Simulation summary

amorphous SiO2 with 4.1 OH per nm², tricarbonyl(trimethylenemethane)ruthenium adsorbed on a full inhibitor layer of butanoic acid (bound by nPrCOOH + OH* → C4H7O2* + H2O; 3.4 per nm²), less one molecule per cell,, 1.45 nm² cell, gas at 10 Pa; transition-state theory on rev-vdW-DF2//r2SCAN+rVV10 (remark: not checked against measurements; one patch of a glass that a learned potential made; the slab has a lower form; with estimated vibrations); log10 of the equilibrium fractional coverage of the molecular (non-dissociated) precursor state at 250 °C, ignoring its reactions -9.2
bare Ru(0001), RuO4 adsorbed on a full inhibitor layer of bis(dimethylamino)dimethylsilane (bound by SiMe2(NMe2)2 → SiC6H17N2* + ½ H2; 1.9 per nm²), less one molecule per cell,, 1.57 nm² cell, gas at 10 Pa; transition-state theory on r2SCAN+rVV10 (remark: not checked against measurements; with estimated vibrations); log10 of the equilibrium fractional coverage of the molecular (non-dissociated) precursor state at 250 °C, ignoring its reactions 0.0
clean tungsten (110) surface, HfI4 adsorbed on a full inhibitor layer of butanethiol (bound by BuSH → C4H9* + S* + ½ H2; 2.7 per nm²), 10 Pa gas pressure, 1.48 nm² cell; transition-state theory on r2SCAN+rVV10 (remark: not checked against measurements; with estimated vibrations); log10 of the equilibrium fractional coverage of the molecular (non-dissociated) precursor state at 250 °C, ignoring its reactions -8.2
non-crystalline Si3N4 with 4.3 surface NH2 and 4.3 surface NH per square nanometer, RuO4 adsorbed on a full inhibitor layer of butanoic acid (bound by nPrCOOH + NH2* → C4H7O2* + NH3; 4.3 per nm²), less one molecule per cell,, 10 Pa gas pressure, 1.16 nm² cell; transition-state theory on optB88-vdW//r2SCAN+rVV10 (remark: not checked against measurements; one patch of a glass that a learned potential made; the slab has a lower form; with estimated vibrations); log10 of the equilibrium fractional coverage of the molecular (non-dissociated) precursor state at 250 °C, ignoring its reactions -7.0